## Y<sub>2</sub>Au<sub>3</sub>Zn<sub>4</sub>Al in P-4m2
DFT (r2SCAN) results
absorption of a small sphere in water (400 to 700 nm): 27 μm²/μm³
absorption of a small sphere in water (700 to 1350 nm): 4.0 μm²/μm³

## Pt<sub>7</sub>InSn<sub>2</sub>Bi<sub>2</sub> in I4/mmm
DFT (r2SCAN) results
absorption of a small sphere in water (400 to 700 nm): 14 μm²/μm³
absorption of a small sphere in water (700 to 1350 nm): 4.4 μm²/μm³

## BaGaAl<sub>3</sub> in I4mm
DFT (r2SCAN) results
absorption of a small sphere in water (400 to 700 nm): 10 μm²/μm³
absorption of a small sphere in water (700 to 1350 nm): 4.7 μm²/μm³

## HfAgB in P-3m1
DFT (r2SCAN) results
absorption of a small sphere in water (400 to 700 nm): 23 μm²/μm³
absorption of a small sphere in water (700 to 1350 nm): 4.3 μm²/μm³

## Ca6RhAu5 in Immm
DFT (r2SCAN) results
absorption of a small sphere in water (400 to 700 nm): 39 μm²/μm³
absorption of a small sphere in water (700 to 1350 nm): 6.0 μm²/μm³

## SrAgIn<sub>11</sub> in C2/m
DFT (r2SCAN) results
absorption of a small sphere in water (400 to 700 nm): 6.4 μm²/μm³
absorption of a small sphere in water (700 to 1350 nm): 1.7 μm²/μm³

## La<sub>5</sub>Cu<sub>2</sub>Ga<sub>5</sub> in C2/m
DFT (r2SCAN) results
absorption of a small sphere in water (400 to 700 nm): 21 μm²/μm³
absorption of a small sphere in water (700 to 1350 nm): 6.1 μm²/μm³

## TiCo<sub>5</sub>Ga<sub>2</sub> in I4/mmm
DFT (r2SCAN) results
absorption of a small sphere in water (400 to 700 nm): 11 μm²/μm³
absorption of a small sphere in water (700 to 1350 nm): 4.8 μm²/μm³

## Cu<sub>3</sub>In in Pmmn
DFT (r2SCAN) results
absorption of a small sphere in water (400 to 700 nm): 25 μm²/μm³
absorption of a small sphere in water (700 to 1350 nm): 1.1 μm²/μm³

## LaRh6In5 in Cmmm
DFT (r2SCAN) results
absorption of a small sphere in water (400 to 700 nm): 14 μm²/μm³
absorption of a small sphere in water (700 to 1350 nm): 5.3 μm²/μm³

## NbV2Ir in Ama2
DFT (r2SCAN) results
absorption of a small sphere in water (400 to 700 nm): 10 μm²/μm³
absorption of a small sphere in water (700 to 1350 nm): 2.8 μm²/μm³

## La<sub>3</sub>Ir<sub>2</sub>Zn<sub>4</sub> in C2/m
DFT (r2SCAN) results
absorption of a small sphere in water (400 to 700 nm): 18 μm²/μm³
absorption of a small sphere in water (700 to 1350 nm): 5.6 μm²/μm³

## PdSbS in Pca2<sub>1</sub>
DFT (r2SCAN) results
absorption of a small sphere in water (400 to 700 nm): 14 μm²/μm³
absorption of a small sphere in water (700 to 1350 nm): 6.1 μm²/μm³

## NbVCrMn in F-43m
DFT (r2SCAN) results
absorption of a small sphere in water (400 to 700 nm): 8.7 μm²/μm³
absorption of a small sphere in water (700 to 1350 nm): 4.2 μm²/μm³

## Ta2Nb2Pd in Fmmm
DFT (r2SCAN) results
absorption of a small sphere in water (400 to 700 nm): 14 μm²/μm³
absorption of a small sphere in water (700 to 1350 nm): 3.7 μm²/μm³

## SrNi2Al9 in I41/amd
DFT (r2SCAN) results
absorption of a small sphere in water (400 to 700 nm): 12 μm²/μm³
absorption of a small sphere in water (700 to 1350 nm): 2.9 μm²/μm³

## MgZrCoNi in F-43m
DFT (r2SCAN) results
absorption of a small sphere in water (400 to 700 nm): 15 μm²/μm³
absorption of a small sphere in water (700 to 1350 nm): 5.7 μm²/μm³

## LaYW<sub>2</sub>C<sub>3</sub> in Cm
DFT (r2SCAN) results
absorption of a small sphere in water (400 to 700 nm): 18 μm²/μm³
absorption of a small sphere in water (700 to 1350 nm): 5.7 μm²/μm³

## LaMg2 in P63/mmc
DFT (r2SCAN) results
absorption of a small sphere in water (400 to 700 nm): 25 μm²/μm³
absorption of a small sphere in water (700 to 1350 nm): 4.5 μm²/μm³

## Y<sub>2</sub>HfN<sub>3</sub> in I4/mmm
DFT (r2SCAN) results
absorption of a small sphere in water (400 to 700 nm): 11 μm²/μm³
absorption of a small sphere in water (700 to 1350 nm): 35 μm²/μm³

## TbPtSn in P-62m
DFT (r2SCAN) results
absorption of a small sphere in water (400 to 700 nm): 12 μm²/μm³
absorption of a small sphere in water (700 to 1350 nm): 3.0 μm²/μm³

## MgPtZn<sub>2</sub> in Pnma
DFT (r2SCAN) results
absorption of a small sphere in water (400 to 700 nm): 19 μm²/μm³
absorption of a small sphere in water (700 to 1350 nm): 4.7 μm²/μm³

## Sc<sub>4</sub>NiPd<sub>2</sub> in R-3m
DFT (r2SCAN) results
absorption of a small sphere in water (400 to 700 nm): 23 μm²/μm³
absorption of a small sphere in water (700 to 1350 nm): 7.0 μm²/μm³

## Y<sub>4</sub>PdAg<sub>3</sub> in P4/mmm
DFT (r2SCAN) results
absorption of a small sphere in water (400 to 700 nm): 35 μm²/μm³
absorption of a small sphere in water (700 to 1350 nm): 7.1 μm²/μm³